Crystal, Symmetry, Theory, Result
Cs3BO3, "P63/m, No. 176", GGA-PBE, mean atomic volume 31 Å³ per atom
NaBeP, "P63/mmc, No. 194", DD-RSH-CAM, calculated DD-RSH-CAM minimum direct gap minus fundamental gap 0.38 eV